DFT results

4H-SiC [P63mc], vacancy of Si next to interstitial O, 4H polytype, charge +1, spin 1/2, on the hexagonal site of Si, about Cs symmetry, nucleus: Si with 4 C at 1.87 to 1.98 Å, 3.15 Å from the atom with the most spin by DD-PBE0 on HSE06 geometries (remark: a lower, rearranged state exists) -> net spin within the atom's Voronoi cell 0.002 electrons
monoclinic HfO2 [P21/c], N on O's site next to N on O's site, charge +1, spin 1/2, on the O site with 3 Hf at a mean 2.08 Å and the O site with 3 Hf at a mean 2.08 Å, about C1 symmetry, nucleus: Hf with 5 O at 2.09 to 2.17 Å and 2 N at 2.10 to 2.19 Å, 2.1 Å from the atom with the most spin by r²SCAN on HSE06 geometries -> net spin within the atom's Voronoi cell -0.001 electrons
beta-N4Si3, Fe interstitial, charge +2, spin 2, about Ci symmetry, nucleus: Si with 4 N at 1.72 to 1.78 Å, 3.47 Å from the atom with the most spin, mean of 2 alike, the 2nd highest in isotropic coupling's size of 3 such by PBEsol on HSE06 geometries -> net spin within the atom's Voronoi cell 0.003 electrons
zinc blende GaP [F-43m], missing P atom, charge +2, spin 1/2, about C3v symmetry, nucleus: P with 4 Ga at 2.35 to 2.36 Å, 5.77 Å from the atom with the most spin, mean of 3 alike by DD-PBE0 on HSE06 geometries (remark: this charge is never the stable one) -> net spin within the atom's Voronoi cell 0.007 electrons
N2OSi2 [Cmc21], O on the N site, charge -2, spin 1/2, about C1 symmetry, nucleus: Si with 2 O at 1.71 to 1.75 Å and 2 N at 1.75 to 1.81 Å, 2.83 Å from the atom with the most spin by PBEsol on HSE06 geometries (remark: this charge is never the stable one) -> net spin within the atom's Voronoi cell 0.174 electrons
c-Si, Os interstitial, charge -1, spin 1/2, about D2d symmetry, nucleus: Si with 4 Si at 2.35 to 2.36 Å, 5.95 Å from the atom with the most spin, mean of 4 alike by PBEsol on HSE06 geometries -> net spin within the atom's Voronoi cell 0.001 electrons
zinc-blende SiGe [F-43m], N on Si's site, an ordered alloy, charge 0, spin 1/2, about Td symmetry, nucleus: Si with 4 Ge at 2.39 to 2.44 Å, 2.44 Å from the atom with the most spin, mean of 12 alike by r²SCAN on HSE06 geometries -> net spin within the atom's Voronoi cell 0.015 electrons
w-AlN, C dopant on a N site neighboring a missing N atom, charge -1, spin 1/2, about Cs symmetry, nucleus: C with 4 Al at 1.90 to 1.92 Å, part of the defect, 3.54 Å from the atom with the most spin by r²SCAN on HSE06 geometries -> net spin within the atom's Voronoi cell -0.003 electrons
alpha-quartz SiO2 [P3221], Sn on Si's site next to a vacancy of O, charge +1, spin 1/2, about C1 symmetry, nucleus: Si with 4 O at 1.58 to 1.81 Å, part of the defect, 4.13 Å from the atom with the most spin by PBEsol on HSE06 geometries (remark: this charge is never the stable one) -> net spin within the atom's Voronoi cell 0.002 electrons
rutile (O2Ti), missing O atom, charge +1, spin 1/2, about Cs symmetry, nucleus: Ti with 6 O at 1.91 to 1.99 Å, 3.51 Å from the atom with the most spin by DD-PBE0 on HSE06 geometries (remark: the defect's images may have set the spin's place; its structure isn't quite that of the measured centre) -> net spin within the atom's Voronoi cell 0.025 electrons
zinc-blende GaAs [F-43m], Ga on As's site, charge +1, spin 3/2, about Td symmetry, nucleus: Ga with 4 As at 2.45 to 2.47 Å, 6.21 Å from the atom with the most spin, mean of 12 alike by PBEsol on HSE06 geometries (remark: the ground state is unsure) -> net spin within the atom's Voronoi cell 0.020 electrons
corundum (Al2O3), C dopant on an Al site, charge +3, spin 1, about C1 symmetry, nucleus: C with 3 O at 1.29 to 1.30 Å, part of the defect, 2.84 Å from the atom with the most spin by r²SCAN on HSE06 geometries -> net spin within the atom's Voronoi cell 0.001 electrons